Computed values

Calculations on hexagonal CdSe2Zn (P63mc) (biaxially strained by +1.5% in the (0001) plane) with Stillinger-Weber (force field) yield an atomic volume of 25.6 Å³/atom.
Calculations on rhombohedral C2SiZr (R3m) with DFT (PBEsol) yield a directionally averaged hole effective mass (harmonic mean) of 0.759 mₑ.